Crystal	Space group	Method	Result
Al₃GaIn₂N₆	Cm	MACE-MPA-0 (machine-learned potential)	E_f -0.8 eV atom⁻¹
MoSSe₃W	P3m1	GGA-PBE	calculated energy band gap 0.7 eV